Task: estimate the rev-vdW-DF2//r2SCAN+rVV10 result for the reaction Hf(NMe2)4 → HfC8H24N4(H)* (in which the surface's O-H bond parts, with what it took from the surface in brackets; Hf(NMe2)4 = tetrakis(dimethylamido)hafnium) at a full inhibitor layer of butanethiol (bound by BuSH + OH* → C4H9S* + H2O; 3.3 per nm²), less one molecule per cell, on a-HfO2 slab with 6.7 surface OH per nm² (1.19 nm² surface unit cell) (remark: not checked against measurements; one patch of a glass that a learned potential made).
Answer: ΔEr for forming the adsorbed products from the non-interacting reactants -1.73 eV

Task: estimate the DD-r2SCAN result for the point defect Ag_i in α-quartz silicon(IV) oxide [No. 154] (total magnetic moment 1 μB for q = +2 and 0 μB for q = +1) (remark: such barriers missed their lab check, and real ones can be far lower).
Answer: height of the crossing point above the initial-state minimum in the configuration coordinate diagram, hole capture at q = +1 0.01 eV and nonradiative hole capture barrier in the Marcus approximation, charge state +1 before capture 0.01 eV

Q: What does r2SCAN give for the 20 O atoms (those within 4 Å of the defect) at an O vacancy holding one H (charge -1; as H on metal; the missing O was bonded to 2 In and 1 Ga; nearest metals In at 1.4 Å, In at 1.9 Å, Ga at 2.2 Å, In at 3.4 Å and In at 3.4 Å) in amorphous indium-gallium oxide (2:1 In:Ga) (remark: not checked against measurements; a learned potential made the glass; metals trap two of the electrons, and in HSE06 such forms are almost never as stable as charge +1; without the cell's charged background, about 0.2 eV higher per unit of positive charge)?
A: The mean initial-state chemical shift in O 1s binding energy with respect to the same sites in the defect-free host is -0.01 eV.

Task: estimate the PBE0-D3(BJ)//ωB97X-D3(BJ) result for gaseous Ru(dmbd)(CO) (name: carbonyl(2,3-dimethylbutadiene)ruthenium) (remark: not checked against measurements).
Answer: vertical ionization potential 7.27 eV, ionization energy (adiabatic) 6.71 eV, EA_v 0.45 eV, adiabatic electron affinity EA_ad 0.77 eV and negative-ion vertical detachment energy 0.99 eV

Task: estimate the rev-vdW-DF2 result for a single Mo atom adsorbed on a suspended 2H-MoTe2 monolayer (remark: the same atoms are lower as another defect; not checked against measurements).
Answer: neutral defect formation energy referenced to bcc Mo 5.56 eV, E^f(q = 0) at the Mo-rich limit 5.56 eV and E^f(q = 0) at the Te-rich limit 6.09 eV

Q: What does HSE06 give for the point defect Ir_Si in diamond cubic elemental silicon [No. 227] (charge 0, spin 1/2, about C3v symmetry, nucleus: Si with 4 Si at 2.35 to 2.36 Å, 7.62 Å from the atom with the most spin, mean of 3 alike)?
A: The ∫(ρ↑ − ρ↓) dV over the atom's Voronoi cell is 0.008 electrons, the s-orbital spin population in the atom's PAW sphere is 0.001 electrons and the integrated p spin density inside the atomic PAW sphere is 0.003 electrons.

Task: estimate the CCSD(T)//ωB97X-D3(BJ) result for the gas-phase reaction Si(CH3)3(N(CH3)2) + Si(O)(OSiH3)3 → Si(CH2)(CH3)2(N(CH3)2) + Si(OH)(OSiH3)3 (second reactant: a molecular model of a non-bridging oxygen, which is an Si-O radical; surface modeled: silica) (remark: not checked against measurements).
Answer: 298 K reaction enthalpy -94.4 kJ mol⁻¹

Q: What does optB88-vdW//r2SCAN+rVV10 give for the reaction O-H* + RuO4 → O-RuO3(OH)* on amorphous Al2O3 with 7.2 OH per nm² (1.11 nm² cell) (remark: not checked against measurements; one patch of a glass that a learned potential made; other bonds change too; the slab has a lower form)?
A: The ΔEr for forming the adsorbed products from the non-interacting reactants is -0.03 eV.

Q: What does RPBE ΔSCF on r2SCAN+rVV10 geometries give for an N atom (bonded to C and N, and to Ru of the surface) of intact adsorbed 1,2,4-triazole on Ru(0001) with a quarter monolayer of atomic oxygen adsorbed at hcp hollows in a (2×2) arrangement (θ = 0.99 nm⁻²) (remark: not checked against measurements)?
A: The core-level N 1s binding-energy shift (relative to N bonded to C and N in gaseous triazole, after adding the adsorbate-free surface's work function) is -0.65 eV.

Task: estimate the rev-vdW-DF2//r2SCAN+rVV10 result for the reaction N-H* + HfCp(OMe)3 → N-Hf(C5H5)(OMe)2* + MeOH (HfCp(OMe)3 = (cyclopentadienyl)trimethoxohafnium) at a full inhibitor layer of acetic acid (bound by AcOH + NH2* → C2H3O2* + NH3; 4.3 per nm²), less one molecule per cell, on a-Si3N4 slab terminated by NH2 (4.3 nm⁻²) and NH (4.3 nm⁻²) (1.16 nm² surface unit cell) (remark: not checked against measurements; its edge-sharing tetrahedra may be unusually reactive; one patch of a glass that a learned potential made; the slab has a lower form).
Answer: ΔETS (vs. separated reactants) 0.23 eV, barrier height measured from the adsorbed state 1.09 eV, inhibitor-induced shift in transition-state energy (inhibited minus uninhibited surface, each at its best site) 0.61 eV, ΔEr for forming the adsorbed products from the non-interacting reactants 0.15 eV and E(separated products) − E(separated reactants) 0.10 eV

Q: What does r2SCAN give for an O atom (neighbours Ga at 1.90 Å (which has 5 O), Zn at 2.01 Å (5 O), In at 2.12 Å (6 O), Zn at 2.44 Å (4 O), In at 2.64 Å (6 O); 2.62 Å from the defect) at interstitial H (charge -1; as H on metal; nearest metals Zn at 1.6 Å, In at 2.1 Å, Zn at 2.8 Å, In at 3.0 Å and Ga at 3.3 Å) in amorphous InGaZnO4 (a-InGaZnO4) (remark: not checked against measurements; a learned potential made the glass; usually not the lowest form at this charge; without the cell's charged background, about 0.2 eV higher per unit of positive charge; with the core hole its sign may differ)?
A: The initial-state oxygen 1s core-electron binding energy minus its mean value in the film without defects is -0.32 eV and the initial-state ΔBE(O 1s) vs. the same atom without the defect is 0.39 eV.

Task: estimate the r2SCAN result for La-substituted wurtzite AlN (25% of all cation sites) with substitution limited to every second c-plane cation layer (σ = 0, Al36La12N48 supercell, monodomain) (remark: not checked against measurements).
Answer: piezoelectric stress coefficient e33 0.59 C m⁻², piezoelectric stress coefficient e31 -0.36 C m⁻², piezoelectric stress coefficient e15 -0.64 C m⁻² and effective piezoelectric stress coefficient e31,f of a clamped film -0.57 C m⁻²

Q: What does ωB97M-V/SMD//B3LYP-D4 give for the intermediate in the aqueous cleavage of the Si-C bond of Si(OSiH3)3-CH3 (a cluster model of a low-k organosilicate) by water (3 further explicit waters, in pure water, associative path; at this point: adduct) (remark: a structure keeps a stray imaginary mode)?
A: The Wiberg bond index (WBI) for the Si-C bond to the departing group is 0.78, the IAO-derived charge of the silicon center is 1.77 e and the charge of the departing C atom in the intrinsic atomic orbital basis is -0.92 e.

Task: estimate the LC-ωPBE result for a threefold-coordinated Si atom with one dangling bond and three O neighbours, near the interface between SiO2 and Si(111) (4.8 Å into the amorphous SiO2 from interface 2, total charge 0, reaction: Si• + H2 → Si-H + H) (remark: one path at one site in one model; the same calculation in HSE06 missed its lab check).
Answer: initial-state energy on the reaction path, measured from the bare neutral dangling bond and isolated H2 0.19 eV, transition-state energy relative to the isolated neutral dangling bond and gas-phase H2 0.62 eV, formation energy of the final state from the neutral dangling bond and gas-phase H2 0.28 eV and reaction energy referenced to isolated reactants, with the products fully separated 0.22 eV

Task: estimate the r2SCAN result for an O atom (bonded to 4 In; to 3 In without the defect; 3.76 Å from the defect) at an O vacancy holding one H (charge +1; as H on metal; the missing O was bonded to 4 In; nearest metals In at 2.2 Å, In at 2.2 Å, In at 2.3 Å, In at 2.3 Å and In at 3.4 Å) in amorphous In-Ga-Zn oxide (In:Ga:Zn = 10:1:1) (remark: not checked against measurements; a learned potential made the glass; without the cell's charged background, about 0.2 eV higher per unit of positive charge; with the core hole its sign may differ).
Answer: initial-state oxygen 1s core-electron binding energy minus its mean value in the film without defects -0.04 eV and initial-state ΔBE(O 1s) vs. the same atom without the defect 0.08 eV

Task: estimate the PBE0-D3(BJ)//ωB97X-D3(BJ) result for the gas-phase dissociative ionization e⁻ + SnCl3(SMe) → SnCl2(SMe) + Cl⁺ + 2 e⁻ (remark: not checked against measurements).
Answer: thermochemical onset at 0 K 16.47 eV

Q: What does r2SCAN-D4//ωB97X-D3(BJ) give for gaseous Sb(SiMe3)2 (name: bis(trimethylsilyl)antimony) (remark: not checked against measurements)?
A: The vertical ionization potential is 7.43 eV, the EA_v is 1.49 eV, the adiabatic electron affinity EA_ad is 1.69 eV and the negative-ion vertical detachment energy is 1.86 eV.

Task: estimate the CCSD(T)//ωB97X-D3(BJ) result for e + TaF2(NH2) → NH2 + TaF2+ + 2e (dissociative ionization, gas phase) (remark: not checked against measurements).
Answer: thermochemical onset at 0 K 12.63 eV

Task: estimate the binary-encounter-Bethe (BEB) theory on Hartree-Fock orbitals with an ωB97M-V threshold result for gaseous SbFCl (name: chlorofluoroantimony) (remark: not checked against measurements).
Answer: total electron ionization cross section at 10 eV 0.197 Å², total electron ionization cross section at 12 eV 0.465 Å², total electron ionization cross section at 15 eV 1.36 Å², total electron ionization cross section at 20 eV 3.12 Å², total electron ionization cross section at 30 eV 5.60 Å² and total electron ionization cross section at 50 eV 7.53 Å²

Task: estimate the r2SCAN+rVV10 result for the point defect C_Al in B3 aluminium antimonide.
Answer: C–Sb nearest-neighbour bond length for charge +1 2.33 angstrom, off-center distance of the C dopant, charge state +1 0.01 angstrom, C–Sb nearest-neighbour bond length for charge 0 2.34 angstrom, off-center distance of the C dopant, charge state 0 0.02 angstrom, C–Sb nearest-neighbour bond length for charge -1 2.35 angstrom and off-center distance of the C dopant, charge state -1 0.06 angstrom

Q: What does rev-vdW-DF2 give for the (131) surface of TiSi2 [Fddd] (outer planes as cut: TiSi2/TiSi/Si/TiSi2 at depths of 0.0/1.7/1.8/2.3 Å, axes: 4.8 × 8.3 × 8.5 Å) (remark: not checked against measurements; the surface reconstructs far from this termination)?
A: The surface energy γ is 2.29 J/m².

Task: estimate the ωB97M-V//ωB97X-D3(BJ) result for the gas-phase silylation reaction AlF3 + SiH2Cl2 → Al(SiHCl2)F2 + HF (remark: not checked against measurements; the saddle lies below the separated products).
Answer: ΔH‡ (298 K, singlet path, vs. separated reactants) 168.5 kJ mol⁻¹

Q: What does rev-vdW-DF2 give for adsorbed NH3 on Rh(111) (cyclopentadienyl precoverage 1.9 nm⁻²) (1.57 nm² surface supercell) (remark: this method missed its lab check on clean surfaces)?
A: The adsorption energy (negative values indicate binding) is -0.89 eV.

Task: estimate the optB88-vdW//rev-vdW-DF2 result for the reaction [CH3][N]1[Si]2[N]([CH3])[C]12[CH3]* → cyclo[C(CH3)(NCH3)N(CH3)Si]* on Ir(111) (remark: the same calculation in rev-vdW-DF2 missed its lab check; only an estimate, as no saddle converged; further bonds break past the saddle).
Answer: ETS − EIS, with the adsorbed reactant as initial state 1.19 eV

Q: What does r2SCAN-D4//ωB97X-D3(BJ) give for the gas-phase dissociative ionization e⁻ + In(OiPr)3 → In(OiPr)2⁺ + OiPr + 2 e⁻ (remark: not checked against measurements)?
A: The thermochemical onset at 0 K is 9.74 eV.

Task: estimate the PBEsol result for diffusion of the Al vacancy along the coincidence interface of Al3Sc(111) with Ta-terminated WC-type TaN(0001) (periodic interface cell with 1:4 surface cells, 0° between the lattices, TaN strain -1.6% × -1.6%) (remark: the same calculation in r2SCAN missed its lab check; an idealized interface).
Answer: [10-1] migration barrier 1.10 eV, [-12-1] migration barrier 1.10 eV, lowest activation energy for migration along the boundary minus that in the bulk 0.11 eV and migration barrier in the easiest direction minus the bulk's, plus the segregation energy 0.40 eV

Q: What does ωB97M-V/SMD//B3LYP-D4 give for the aqueous cleavage of the Ti-N bond of Ti(OH)3-NHTi(OH)3 (a cluster model of the oxidised surface of a nitride of Ti) by acetic acid (3 further explicit waters, etchant at 1 mol/L, a path on which the metal first binds the new group) (remark: this method missed its lab check; a lower path may exist; the metal has fewer neighbors than in many solids, so may react far more easily than its film; the metal may hold too few waters; ωB97M-V's barriers on metals are below measured ones; forms with a further bridge, which can be much lower, were left out)?
A: The gas-phase electronic contribution to the activation free energy at 25 °C is 22.7 kJ mol⁻¹, the continuum solvation contribution to ΔG‡ at 25 °C is 9.2 kJ mol⁻¹, the ZPE correction to the activation free energy at 25 °C is -10.3 kJ mol⁻¹, the ΔH_therm contribution to ΔG‡(25 °C) is 1.8 kJ mol⁻¹ and the entropy term (-TΔS) of the free energy barrier at 25 °C is -4.8 kJ mol⁻¹.

Task: estimate the r2SCAN+rVV10//rev-vdW-DF2 result for the Rh(C2H4)2* fragmentation step giving Rh(C2H4)* + C2H4* on a RhAl(110) slab with an Al/Rh mixed termination (remark: the same calculation in rev-vdW-DF2 missed its lab check).
Answer: ETS − EIS, with the adsorbed reactant as initial state 1.13 eV

Q: What does a collision-limit estimate on CCSD(T)//PBE0-D3(BJ) give for the gas-phase reaction NbCl5(SMe2) → NbCl5 + Me2S (remark: not checked against measurements)?
A: The log₁₀ of the upper-bound high-pressure-limit rate coefficient in s⁻¹ at 200 °C is 8.7, the log₁₀ of the upper-bound high-pressure-limit rate coefficient in s⁻¹ at 300 °C is 10.3 and the log₁₀ of the upper-bound high-pressure-limit rate coefficient in s⁻¹ at 400 °C is 11.5.

Q: What does r2SCAN+rVV10 give for SrTiO3 in its perovskite form (film orientation: (110), in-plane lattice: clamped to SrMoO3, space group: P1, axes: pseudocubic with a ≤ b) (remark: not checked against measurements; its symmetry isn't settled; omits the quantum motion that keeps real SrTiO3 non-polar)?
A: The average Ti polar off-centering along a is 0.058 angstrom, the average polar shift of Ti in the b direction is 0.061 angstrom and the avg. Ti polar shift ∥ c is 0.096 angstrom.

Task: estimate the rev-vdW-DF2//r2SCAN+rVV10 result for the etch step *Ti + *OH + HCl(g) → *Ti-Cl + H2O(g) (HCl turning OH into H2O, with its Cl going to Ti; once the site has reacted with 1 HCl) on adsorbate-free, TiO2-terminated (001) slab of tetragonal SrTiO3 (surface unit cell of 1.21 nm²) (remark: not checked against measurements; a barrierless path may exist; the barrier may be largely the molecule's release from another site).
Answer: barrier height measured from the adsorbed state 0.39 eV, apparent activation barrier relative to the separated reactants -0.42 eV and reverse barrier from the adsorbed products 0.44 eV

Q: What does B2GP-PLYP-D3(BJ)//ωB97X-D3(BJ) give for the gas-phase dissociative ionization e⁻ + AgCl(NH3) → AgCl + NH3⁺ + 2 e⁻ (remark: not checked against measurements)?
A: The thermochemical onset at 0 K is 11.35 eV.